First-principles data

compound; symmetry; case; method; remark; result
Mg2CdZnO4; P4/mmm; neutral O vacancy (next to 1 Cd, 3 Mg and 2 Zn), 32-atom cell; LDA; -; "calculated maximum bandgap in the neighbourhood of the Fermi energy 1.136 eV; calculated energy separation between the highest filled and lowest empty states 1.136 eV"
AuInSn; F-43m; (110) surface, 7.0 Å film; HSEsol+SOC; -; work function φ 4.41 eV
Sr-Pd-Au compound SrPdAu4; P-6m2; Sr-site Hf, site fraction 1/6; PBEsol; -; N(E) within ~0.4 eV of EF 0.381 states/eV per atom
LiGaPb2O6 (lithium gallium lead oxide); P-31m; -; PBEsol; -; "G_VRH 61.92 GPa; aggregate Young's modulus Y (VRH) 161.3 GPa; c11 251.7 GPa; c12 126.7 GPa; c13 72.22 GPa; c33 202.3 GPa"
MgNiF5 (magnesium nickel fluoride); C2/c; -; CAM-B3LYP; not the ground state; "calculated energy separation between the highest filled and lowest empty states 6.175 eV; largest local magnetic moment (spin contribution) 0.875 μ_B"
TaWMo3S10; Cm; sheet, 1 layer; r2SCAN; -; work function φ 5.94 eV
Sr2LaInTe4 (strontium lanthanum indium telluride); P2/m; neutral In-site vacancy, supercell of 32 atoms; WC; -; "calculated maximum bandgap in the neighbourhood of the Fermi energy 0.279 eV; calculated energy separation between the highest filled and lowest empty states 0.000 eV"
Al3Ga3AsSb5; P3m1; -; HSE06; -; "calculated maximum bandgap in the neighbourhood of the Fermi energy 0.889 eV; calculated energy separation between the highest filled and lowest empty states 0.889 eV"
BaSn5Te6; C2/m; -; r2SCAN+SOC; -; calculated min. direct gap 0.522 eV
La2GeI2; R-3m; Ge-site P, site fraction 1/7; rVV10; doubtful; ΔE_sub -1.75 eV
Ti-Rh compound TiRh2; Cmmm; (010) surface plane, 11.8 Å thin film; rev-vdW-DF2; doubtful: it includes the strain energy of another functional's geometry; E_surf 2.70 J m-2
ordered ScAs0.5Sb0.5; C2/m; -; SOGGA11; -; calculated band gap 0.00 eV
Zr-Ni compound Zr5Ni2; C2/c; (001) surface plane, 9.3 Å thin film; PBEsol; -; E_surf 1.81 J m-2
TiNb5Ta2C6 (titanium niobium tantalum carbide); Amm2; -; r2SCAN; -; ΔEf -0.70 eV/atom
Ba-Mg-Au compound BaMgAu2; R-3m; (11-20) surface plane, 14.1 Å thin film; BEEF-vdW; -; work function φ 3.35 eV
WMoCrC3 (tungsten molybdenum chromium carbide); P-6; -; r2SCAN; -; "lattice constant a 4.930 Å; unit-cell parameter c 2.767 Å"